## isolated Y⁰–Te⁰ atom pair, lowest-energy state found, with respect to the isolated atoms
scalar-relativistic CCSD(T) results
remark: not checked against measurements
pair potential V(r) at r = 0.9 Å: 384.6 eV
pair potential V(r) at r = 1 Å: 253.5 eV
pair potential V(r) at r = 1.1 Å: 172.2 eV
pair potential V(r) at r = 1.2 Å: 118.4 eV
pair potential V(r) at r = 1.3 Å: 81.52 eV
pair potential V(r) at r = 1.4 Å: 56.38 eV

## H/diamond(100), coverage 7.9 H nm⁻², adsorbed on the clean 2×1 reconstruction with symmetric dimers, reaction 1/2 H2(g) → H(surface), surface unit cell of 1.01 nm²
RPBE//r2SCAN+rVV10 results
remark: r2SCAN+rVV10 missed its lab check on metals; r2SCAN+rVV10's magnetism here may be an artefact
average reaction energy from zero to this coverage: -1.86 eV
average ΔE of reaction over the coverage range from 4.0 per nm² to the present coverage: -1.84 eV